Calculated properties

When C substituting for an outer N atom in free-standing monolayer MoSi₂N₄ is calculated with HSE06 (remark: a carrier spreads over the cell; such sites, shapes and spins missed their lab check), the net spin moment (charge 0) is 1 μB, the distance from the C atom to its nearest neighbour, Si (charge 0) is 1.76 Å and the Bader charge of the C atom (charge 0) is -2.73 e. When a Ga vacancy near the Si₃N₄/Al₀.₂₅Ga₀.₇₅N interface, polar faces (site 0.7 Å inside Al₀.₂₅Ga₀.₇₅N from interface 1, where the metal face (0001) of Al₀.₂₅Ga₀.₇₅N meets Si₃N₄, with 4 N nearest neighbours) is calculated with HSE06 (remark: one site in one model), the net spin moment (charge state +3) is 0.00 μB and the shortest distance across the vacancy, N-N (charge state +3) is 1.28 Å. When interstitial C near the interface between nitrided SiO₂ and the polar faces of 4H-SiC (5.6 Å into the amorphous SiO2 from interface 1, the Si face, (0001), of 4H-SiC against nitrided SiO2, bonded to 1 O + 1 Si at charge +2, bonded to 1 O + 2 Si at charge -1) is calculated with HSE06 (remark: one site in one model), the net spin moment (charge state +1) is 1 μB, the length of the C atom's shortest bond, to O (charge state +1) is 1.169 Å, the intrinsic atomic orbital (IAO) charge of the C atom (charge state +1) is -0.02 e and the largest Hirshfeld spin of one atom, on O (charge state +1) is 0.42 μB. We ran HSE06+D3(BJ) on an O vacancy with added H near the interface of amorphous SiO₂ on monolayer MoS₂ (1.8 Å from interface 1 on the amorphous SiO₂ side) (remark: one site in one model; the passivant doesn't stay bonded at the defect) and found that its net spin moment (charge state +3) is 0.00 μB, its length of the H atom's shortest bond, to S (charge state +3) is 1.349 Å and its intrinsic atomic orbital (IAO) charge of the H atom (charge state +3) is 0.17 e. We ran HSE06 on V_O + N near the interface of a-Hf₀.₅Zr₀.₅O₂ on a-SiO₂ (1.2 Å from interface 1 on the amorphous Hf₀.₅Zr₀.₅O₂ side) (remark: one site in one model; the passivant doesn't stay bonded at the defect) and found that its net spin moment (charge state +5) is 0.00 μB, its length of the N atom's shortest bond, to O (charge state +5) is 1.198 Å and its intrinsic atomic orbital (IAO) charge of the N atom (charge state +5) is 0.36 e. We ran HSE06 on an O vacancy with added NH near the interface of amorphous Al₂O₃ on amorphous SiO₂ (1.2 Å from interface 1 on the amorphous Al₂O₃ side) (remark: one site in one model; the passivant doesn't stay bonded at the defect) and found that its net spin moment (charge state +1) is 1 μB and its largest Hirshfeld spin of one atom, on N (charge state +1) is 0.70 μB. When Co on Mo's site beside an adatom of H in free-standing monolayer 2H-MoS2 is calculated with HSE06 (remark: such sites, shapes and spins missed their lab check), the net spin moment (charge +1) is 1 μB, the distance from the Co atom to its nearest neighbour, S (charge +1) is 2.18 Å, the Bader charge of the Co atom (charge +1) is 0.64 e, the distance from the H atom to its nearest neighbour, S (charge +1) is 1.35 Å, the height of the H atom above the sheet's outer atomic plane (charge +1) is 1.17 Å and the Bader charge of the H atom (charge +1) is 0.03 e. We ran HSE06 on O vacancy in the vicinity of the a-Al₂O₃/a-HfO₂ interface (d = 0.1 Å from interface 1 into a-Al₂O₃, first shell 1 Al / 2 Hf) (remark: one site in one model) and found that its net spin moment (charge state -1) is 1 μB, its shortest distance across the vacancy, Hf-Hf (charge state -1) is 2.95 Å and its largest Hirshfeld spin of one atom, on Hf (charge state -1) is 0.47 μB. When a Ga vacancy near the Al₂SiO₅/GaN(0001) interface (in GaN, 6.1 Å from interface 1 (GaN (0001), Ga face, against Al₂SiO₅), 4 N neighbours) is calculated with HSE06 (remark: one site in one model), the net spin moment (charge state -2) is 1 μB, the shortest distance across the vacancy, N-N (charge state -2) is 3.43 Å and the largest Hirshfeld spin of one atom, on N (charge state -2) is 0.74 μB. We ran HSE06 on an O vacancy near the interface of Al2O3 on In-terminated InP(001) (0.7 Å into the amorphous Al2O3 from interface 2, the lower cation-terminated (001) face of InP against Al2O3, at a site bonded to 2 Al + 1 In) (remark: one site in one model) and found that its net spin moment (charge state 0) is 0.00 μB and its shortest distance across the vacancy, Al-In (charge state 0) is 2.71 Å. When N_O defect near the interface between amorphous Al₂O₃ and the amorphous InGa₃Zn₂O₈ beneath it (d = 1.2 Å from interface 1 into a-Al₂O₃, first shell 2 Al / 1 Ga) is calculated with HSE06 (remark: one site in one model), the net spin moment (charge state +4) is 1 μB, the length of the N atom's shortest bond, to O (charge state +4) is 1.140 Å, the intrinsic atomic orbital (IAO) charge of the N atom (charge state +4) is 0.18 e and the largest Hirshfeld spin of one atom, on N (charge state +4) is 0.60 μB. We ran HSE06 on interstitial O near the interface of amorphous Al2O3 on amorphous InGaZnO4 (5.0 Å into the amorphous Al2O3 from interface 2, bonded to 1 O at charge +2, bonded to 3 Al at charge -2) (remark: one site in one model; its depth differs with its charge) and found that its net spin moment (charge state +1) is 1 μB, its length of the O atom's shortest bond, to O (charge state +1) is 1.300 Å, its intrinsic atomic orbital (IAO) charge of the O atom (charge state +1) is -0.17 e and its largest Hirshfeld spin of one atom, on O (charge state +1) is 0.48 μB. When an O vacancy with added NH near the interface of amorphous SiO2 on amorphous InGaZnO4 (2.2 Å into the amorphous InGaZnO4 from interface 1) is calculated with HSE06 (remark: one site in one model), the net spin moment (charge state +2) is 0.00 μB. When O-deficient site (V_O) with 2 H added, close to the monoclinic HfO₂(001)/a-SiO₂ interface (6.2 Å from interface 1 on the amorphous SiO₂ side) is calculated with HSE06 (remark: one site in one model; its depth differs with its charge), the net spin moment (charge state +1) is 1 μB and the largest Hirshfeld spin of one atom, on Si (charge state +1) is 0.47 μB. We ran HSE06+D3(BJ) on a W vacancy (V_W) close to the interface between amorphous HfO₂ and the underlying monolayer WSe₂ (distance 3.2 Å from interface 2 into the WSe₂ monolayer, site bonded to 6 Se atoms) (remark: one site in one model; the carrier is trapped on other atoms nearby) and found that its net spin moment (charge state -4) is 2 μB, its shortest distance across the vacancy, Se-Se (charge state -4) is 3.16 Å and its largest Hirshfeld spin of one atom, on W (charge state -4) is 0.42 μB. When H_i near the SiO₂/Si(001) interface, biaxially stretched by 1.5% (depth of 1.2 Å in amorphous SiO₂ from interface 1, 1 Si neighbor(s) in charge state +1, 1 H neighbor(s) in charge state -1) is calculated with HSE06 (remark: one site in one model), the net spin moment (charge state +1) is 0.00 μB, the length of the H atom's shortest bond, to Si (charge state +1) is 1.466 Å and the intrinsic atomic orbital (IAO) charge of the H atom (charge state +1) is -0.11 e. When a Ga vacancy near the interface of Al2O3 on In0.5Ga0.5As(110) (1.0 Å into the In0.5Ga0.5As from interface 1, the upper (110) face of In0.5Ga0.5As against Al2O3, at a site bonded to 3 As + 1 O) is calculated with HSE06 (remark: one site in one model), the net spin moment (charge state 0) is 1 μB, the shortest distance across the vacancy, O-As (charge state 0) is 3.17 Å and the largest Hirshfeld spin of one atom, on As (charge state 0) is 0.73 μB. When an O-vacancy defect close to the Al₂O₃-on-GaAs(001) interface (GaAs termination: As) (1.8 Å from the upper As-terminated (001) face of GaAs, interface 1, into amorphous Al₂O₃, 3 Al bonded) is calculated with HSE06 (remark: one site in one model), the net spin moment (charge state 0) is 0.00 μB and the shortest distance across the vacancy, Al-Al (charge state 0) is 2.58 Å. We ran HSE06 on P substituting for Se in an isolated 2H-WSe₂ monolayer biaxially compressed by 2% (remark: such sites, shapes and spins missed their lab check) and found that its net spin moment (charge 0) is 1 μB, its distance from the P atom to its nearest neighbour, W (charge 0) is 2.42 Å, its Bader charge of the P atom (charge 0) is -0.59 e, its net spin moment (charge -1) is 0.0 μB, its distance from the P atom to its nearest neighbour, W (charge -1) is 2.43 Å and its Bader charge of the P atom (charge -1) is -0.61 e. When interstitial H near the interface of SiO₂ on Si₀.₅Ge₀.₅(001) strained to Si (depth of 1.1 Å in amorphous SiO₂ from interface 2, 1 O neighbor(s) in charge state +1, 1 Si neighbor(s) in charge state -1) is calculated with HSE06 (remark: one site in one model; its rebonding leaves an atom further out short of a bond), the net spin moment (charge state 0) is 1 μB, the length of the H atom's shortest bond, to Si (charge state 0) is 1.473 Å, the intrinsic atomic orbital (IAO) charge of the H atom (charge state 0) is -0.18 e and the largest Hirshfeld spin of one atom, on Ge (charge state 0) is 0.43 μB. When N on Si's site near the interface of pseudomorphic Si0.75Ge0.25 on Si(001) (in the Si₀.₇₅Ge₀.₂₅, 7.9 Å away from interface 1, site bonded to 1 germanium and 3 silicon atoms) is calculated with HSE06 (remark: one site in one model), the net spin moment (charge state 0) is 1 μB, the length of the N atom's shortest bond, to Si (charge state 0) is 1.837 Å, the intrinsic atomic orbital (IAO) charge of the N atom (charge state 0) is -0.95 e and the largest Hirshfeld spin of one atom, on Ge (charge state 0) is 0.44 μB. When the H interstitial at SiO₂/polar Al₀.₂₅Ga₀.₇₅N interfaces (d = 1.5 Å into a-SiO₂ from the metal-polar (0001) Al₀.₂₅Ga₀.₇₅N interface (#1), bound to 1 N (q = +1) and to 1 Al (q = -1)) is calculated with HSE06 (remark: one site in one model), the net spin moment (charge state -1) is 0.00 μB, the length of the H atom's shortest bond, to Al (charge state -1) is 1.544 Å and the intrinsic atomic orbital (IAO) charge of the H atom (charge state -1) is -0.21 e. We ran r2SCAN on an interstitial Sc in 42% H a-SiC:H (charge state +3, averaged over the lowest-energy site in each cell) (remark: the glass is a bond-switching model; charge or spin leaves the guest in some cells) and found that its net spin moment is 0.0 μB. When one N atom on free-standing monolayer h-BN with a four-atom hole (one N and its three neighbours) whose 6 rim atoms are replaced by O (at the landing position) is calculated with RPBE-D3(0) on r²SCAN+rVV10 geometries, the net spin moment is 3 μB.